Computed values

We ran r2SCAN+D3(BJ)-ATM on orthorhombic Zr3AlN in Cmcm (+1.6% biaxial strain in (010), no Poisson relaxation) and found that its density of states within about 0.2 eV of the Fermi level is 0.513 states/eV per atom.
When SO3 in P-421c (at 2 GPa) is calculated with r2SCAN+rVV10, the mean electron effective mass is 0.73 electron masses.
We ran GGA-PBEsol on TlSnSbBr6 in P312 (-1.2% biaxial strain in the (0001) plane) and found that its volume is 36.6 Å³ per atom.
We ran PBEsol+D3(BJ) on Sb2TeSeS in C2/m and found that its volume is 25.8 Å³ per atom.